Computed values

SCAN predicts that SiSeH2 (space group P4/mmm) (on the lattice of SiTeH2) has an average DOS within approximately ±0.2 eV of the Fermi level of 0.417 states/eV per atom.
LDA+SOC predicts that ScNbSe₂Te₂ (space group P6̄m2, #187) has an average DOS within approximately ±0.2 eV of the Fermi level of 1.010 states/eV per atom.
PBE predicts that a freestanding sheet of VOBr (+1% uniaxial strain along the shortest lattice vector) has an average DOS within approximately ±0.2 eV of the Fermi level of 0.784 states/eV per atom, a spin polarization near the Fermi level of 100 %, a largest on-site spin moment of 1.892 μ_B, an E_strained − E_unstrained of 0.475 meV/atom and a σ_2D (uniaxial, tensile positive) of 0.940 N/m.
SCAN gives P₅I₂ (space group R3̄m, #166) an average DOS within approximately ±0.2 eV of the Fermi level of 0.308 states/eV per atom.
WC predicts that Ag₃Zn₃Ge₂ (space group Pmm2, #25) has an average DOS within approximately ±0.2 eV of the Fermi level of 0.331 states/eV per atom.
SCAN predicts that Pt₃Cu (space group Pmmm, #47) (+2.4% strain along the [001] axis, no transverse cell relaxation) has an average DOS within approximately ±0.2 eV of the Fermi level of 1.330 states/eV per atom and a Fermi velocity averaged over the Fermi surface of 2.858 10⁵ m/s.
r2SCAN predicts that Ag₂Cu₃ (space group R3̄m, #166) ([11̄00], [0001] shear strain component = +1.12%) has an average DOS within approximately ±0.2 eV of the Fermi level of 0.272 states/eV per atom, an E_strained − E_unstrained of 0.211 meV/atom and a τ_shear of 0.370 GPa.
rSCAN predicts that RuNiAl₂ (space group P4/mmm, #123) (biaxial ε_∥ = +2%, (110) plane) has an average DOS within approximately ±0.2 eV of the Fermi level of 0.338 states/eV per atom and a Fermi velocity averaged over the Fermi surface of 5.430 10⁵ m/s.